First-principles data

| crystal | space group | theory | result |
|---|---|---|---|
| Cs2SrNb2O7 | C2/m | r²SCAN | avg. Bader charge (Cs) 0.85 e; avg. Bader charge (Sr) 1.65 e; avg. Bader charge (Nb) 2.84 e; avg. Bader charge (O) -1.29 e |
| Ag3Au3In2 | Pmmm | r²SCAN | avg. Bader charge (Ag) 0.04 e; avg. Bader charge (Au) -0.51 e; avg. Bader charge (In) 0.71 e |
| Cs2NiBr5 | I4mm | r²SCAN+U+rVV10 | avg. Bader charge (Cs) 0.85 e; avg. Bader charge (Ni) 0.94 e; avg. Bader charge (Br) -0.53 e |
| CoMn2Ti3(PO4)6 | P1 | r²SCAN+U | avg. Bader charge (Co) 1.53 e; avg. Bader charge (Mn) 1.64 e; avg. Bader charge (Ti) 2.49 e; avg. Bader charge (P) 3.90 e; avg. Bader charge (O) -1.49 e |
| MnNi14Al | P4/mmm | r²SCAN | avg. Bader charge (Mn) 0.69 e; avg. Bader charge (Ni) -0.20 e; avg. Bader charge (Al) 2.04 e |
| TaNiPd2 | I4/mmm | r²SCAN | avg. Bader charge (Ta) 1.51 e; avg. Bader charge (Ni) -0.27 e; avg. Bader charge (Pd) -0.62 e |
| ordered Mg0.5Zn0.5Al | I-4m2 | r²SCAN | avg. Bader charge (Mg) 1.55 e; avg. Bader charge (Zn) -0.84 e; avg. Bader charge (Al) -0.36 e |
| C12H15ClO3 | P-1 | r²SCAN+rVV10 | avg. Bader charge (C) 0.21 e; avg. Bader charge (H) 0.09 e; avg. Bader charge (O) -1.19 e; avg. Bader charge (Cl) -0.32 e |
| Ti3Pt2Ga | P4/mmm | r²SCAN | avg. Bader charge (Ti) 1.29 e; avg. Bader charge (Pt) -1.43 e; avg. Bader charge (Ga) -1.02 e |
| Mg5ZnAl2 | Cmcm | r²SCAN | avg. Bader charge (Mg) 0.91 e; avg. Bader charge (Zn) -1.74 e; avg. Bader charge (Al) -1.42 e |
| BaAuZn2Ga | I4mm | r²SCAN | avg. Bader charge (Ba) 1.28 e; avg. Bader charge (Au) -1.03 e; avg. Bader charge (Zn) 0.05 e; avg. Bader charge (Ga) -0.35 e |
| α-potassium tetrahydroaluminate | - | r²SCAN | avg. Bader charge (K) 0.85 e; avg. Bader charge (Al) 2.28 e; avg. Bader charge (H) -0.78 e |
| dichromium carbide (Cr2C) | P-31m | r²SCAN | avg. Bader charge (Cr) 0.85 e; avg. Bader charge (C) -1.70 e |
| Zr4PdAg | P4/mmm | r²SCAN | avg. Bader charge (Pd) -1.53 e; avg. Bader charge (Ag) -1.18 e |
| W7Cr | R-3m | r²SCAN | avg. Bader charge (W) -0.06 e; avg. Bader charge (Cr) 0.39 e |
| CaAu4Ga2Al | R-3m | r²SCAN | avg. Bader charge (Ca) 1.45 e; avg. Bader charge (Au) -1.07 e; avg. Bader charge (Ga) 0.42 e; avg. Bader charge (Al) 1.98 e |
| K3CrF6 | Fm-3m | r²SCAN+U | avg. Bader charge (K) 0.91 e; avg. Bader charge (Cr) 2.04 e; avg. Bader charge (F) -0.79 e |
| Zr2TiIr2In3 | Amm2 | r²SCAN | avg. Bader charge (Zr) 1.57 e; avg. Bader charge (Ti) 1.44 e; avg. Bader charge (Ir) -1.86 e; avg. Bader charge (In) -0.29 e |
| C9H6F3NOS | P21 | r²SCAN+rVV10 | avg. Bader charge (C) 0.36 e; avg. Bader charge (H) 0.17 e; avg. Bader charge (O) -1.18 e; avg. Bader charge (N) -1.29 e; avg. Bader charge (S) 0.29 e; avg. Bader charge (F) -0.68 e |
| HgHF3 | P21/c | r²SCAN | avg. Bader charge (Hg) 1.39 e; avg. Bader charge (H) 0.74 e; avg. Bader charge (F) -0.71 e |
| Li2Zn(CO3)2 | R-3 | r²SCAN | avg. Bader charge (Li) 0.91 e; avg. Bader charge (Zn) 1.45 e; avg. Bader charge (C) 2.37 e; avg. Bader charge (O) -1.33 e |
| Pt4Cu3Ge | I4/mmm | r²SCAN | avg. Bader charge (Pt) -0.49 e; avg. Bader charge (Cu) 0.40 e; avg. Bader charge (Ge) 0.78 e |
| TiCoRhGe | F-43m | r²SCAN | avg. Bader charge (Ti) 1.42 e; avg. Bader charge (Co) -0.15 e; avg. Bader charge (Rh) -1.11 e; avg. Bader charge (Ge) -0.17 e |
| PtGaSi | F-43m | r²SCAN | avg. Bader charge (Pt) -1.56 e; avg. Bader charge (Ga) 0.80 e; avg. Bader charge (Si) 0.76 e |
| Y9InSi3S21 | R3 | r²SCAN | avg. Bader charge (Y) 2.06 e; avg. Bader charge (In) 1.38 e; avg. Bader charge (Si) 2.71 e; avg. Bader charge (S) -1.34 e |
| Ba3Fe2Sn7 | Cmmm | r²SCAN | avg. Bader charge (Ba) 1.19 e; avg. Bader charge (Fe) -0.01 e; avg. Bader charge (Sn) -0.51 e |
| NbFe4Pt | F-43m | r²SCAN | avg. Bader charge (Nb) 1.25 e; avg. Bader charge (Fe) -0.03 e; avg. Bader charge (Pt) -1.15 e |
| SrIr2PdGa4 | R-3m | r²SCAN | avg. Bader charge (Sr) 1.37 e; avg. Bader charge (Ir) -1.26 e; avg. Bader charge (Pd) -0.39 e; avg. Bader charge (Ga) 0.39 e |
| LaCo2Ga3 | Cmcm | r²SCAN | avg. Bader charge (La) 1.38 e; avg. Bader charge (Co) -0.33 e; avg. Bader charge (Ga) -0.24 e |
| La4AuC | C2/c | r²SCAN | avg. Bader charge (La) 0.97 e; avg. Bader charge (Au) -1.89 e; avg. Bader charge (C) -1.97 e |
| C4H6CuO6 | P21/c | r²SCAN+rVV10 | avg. Bader charge (Cu) 1.30 e; avg. Bader charge (H) 0.29 e; avg. Bader charge (C) 1.09 e; avg. Bader charge (O) -1.23 e |
| ScTi2Zn9 | R-3m | r²SCAN | avg. Bader charge (Sc) 1.53 e; avg. Bader charge (Ti) 1.15 e; avg. Bader charge (Zn) -0.43 e |